Computed values

With r²SCAN, we obtain for Sc3RhIn2Al3 (space group P-62m) an imaginary part of the dielectric constant due to interband transitions at 3 eV of 13 and an imaginary part of the dielectric constant due to interband transitions at 5 eV of 9.1.

With r2SCAN+rVV10, we obtain for La6SnS5 (space group C2/m) an imaginary part of the dielectric constant due to interband transitions at 0.5 eV of 39, an imaginary part of the dielectric constant due to interband transitions at 0.75 eV of 12, an imaginary part of the dielectric constant due to interband transitions at 1 eV of 5.4, an imaginary part of the dielectric constant due to interband transitions at 1.25 eV of 3.5, an imaginary part of the dielectric constant due to interband transitions at 1.5 eV of 5.6 and an imaginary part of the dielectric constant due to interband transitions at 2 eV of 6.4.

Calculations on PdTeSe4 (space group C2/m) with r2SCAN+rVV10 yield an imaginary part of the dielectric constant due to interband transitions at 3 eV of 19 and an imaginary part of the dielectric constant due to interband transitions at 5 eV of 3.8.

With r²SCAN, we obtain for Sc2AgAu (space group P4/mmm) an imaginary part of the dielectric constant due to interband transitions at 0.5 eV of 70, an imaginary part of the dielectric constant due to interband transitions at 0.75 eV of 21, an imaginary part of the dielectric constant due to interband transitions at 1 eV of 9.3, an imaginary part of the dielectric constant due to interband transitions at 1.25 eV of 6.3, an imaginary part of the dielectric constant due to interband transitions at 1.5 eV of 7.2 and an imaginary part of the dielectric constant due to interband transitions at 2 eV of 5.5.

With r²SCAN, we obtain for Co2Ga3 (space group P-3m1) an imaginary part of the dielectric constant due to interband transitions at 0.5 eV of 53, an imaginary part of the dielectric constant due to interband transitions at 0.75 eV of 31, an imaginary part of the dielectric constant due to interband transitions at 1 eV of 18, an imaginary part of the dielectric constant due to interband transitions at 1.25 eV of 18, an imaginary part of the dielectric constant due to interband transitions at 1.5 eV of 15 and an imaginary part of the dielectric constant due to interband transitions at 2 eV of 9.9.

With r²SCAN, we obtain for SrCaPtAg (space group F-43m) an imaginary part of the dielectric constant due to interband transitions at 3 eV of 7.7 and an imaginary part of the dielectric constant due to interband transitions at 5 eV of 4.2.

Calculations on Sc6Ru5Ga (space group Immm) with r²SCAN yield an imaginary part of the dielectric constant due to interband transitions at 3 eV of 14 and an imaginary part of the dielectric constant due to interband transitions at 5 eV of 11.

With r²SCAN, we obtain for Mg8PtSi2 (space group C2/m) an imaginary part of the dielectric constant due to interband transitions at 0.5 eV of 40, an imaginary part of the dielectric constant due to interband transitions at 0.75 eV of 31, an imaginary part of the dielectric constant due to interband transitions at 1 eV of 30, an imaginary part of the dielectric constant due to interband transitions at 1.25 eV of 38, an imaginary part of the dielectric constant due to interband transitions at 1.5 eV of 34 and an imaginary part of the dielectric constant due to interband transitions at 2 eV of 31.

With r²SCAN, we obtain for Ca3LaGa2 (space group Pmc21) an imaginary part of the dielectric constant due to interband transitions at 0.5 eV of 37, an imaginary part of the dielectric constant due to interband transitions at 0.75 eV of 29, an imaginary part of the dielectric constant due to interband transitions at 1 eV of 30, an imaginary part of the dielectric constant due to interband transitions at 1.25 eV of 29, an imaginary part of the dielectric constant due to interband transitions at 1.5 eV of 25 and an imaginary part of the dielectric constant due to interband transitions at 2 eV of 17.

Calculations on SrCu6Zn6 (space group Immm) with r²SCAN yield an imaginary part of the dielectric constant due to interband transitions at 3 eV of 6.7 and an imaginary part of the dielectric constant due to interband transitions at 5 eV of 4.9.

With r²SCAN, we obtain for Au2CuIn (space group I-4m2) an imaginary part of the dielectric constant due to interband transitions at 0.5 eV of 53, an imaginary part of the dielectric constant due to interband transitions at 0.75 eV of 34, an imaginary part of the dielectric constant due to interband transitions at 1 eV of 41, an imaginary part of the dielectric constant due to interband transitions at 1.25 eV of 27, an imaginary part of the dielectric constant due to interband transitions at 1.5 eV of 18 and an imaginary part of the dielectric constant due to interband transitions at 2 eV of 13.

Calculations on ScZrZn (space group Cmcm) with r²SCAN yield an imaginary part of the dielectric constant due to interband transitions at 3 eV of 12 and an imaginary part of the dielectric constant due to interband transitions at 5 eV of 6.7.